First-principles data

Q: What does LDA on r²SCAN+rVV10 geometries give for a free-standing (101) slab of polar orthorhombic (Pca21) HfO$_{2}$ with 5 cation layers (bare slab, polar direction along c) (remark: not checked against measurements)?
A: The parent bulk phase energy with the monoclinic (P21/c) bulk set to zero is 48.6 meV per cation.

Q: What does r²SCAN on r²SCAN+rVV10 geometries give for a freestanding (111)-oriented nonpolar Pbcn Hf$_{0.5}$Zr$_{0.5}$O$_{2}$ thin film with a thickness of 3 cation layers (orientation given in the axes of a 4.9 × 5.7 × 5.2 Å cell, Hf planes alternating with Zr planes, both faces clean) (remark: not checked against measurements)?
A: The parent bulk phase energy with the monoclinic (P21/c) bulk set to zero is 107.4 meV per cation.

Q: What does r²SCAN+rVV10 give for a freestanding (100)-oriented cubic Fm-3m ZrO$_{2}$ thin film with a thickness of 4 cation layers (uncovered surfaces) (remark: not checked against measurements)?
A: The parent bulk phase energy with the monoclinic (P21/c) bulk set to zero is 138.1 meV per cation.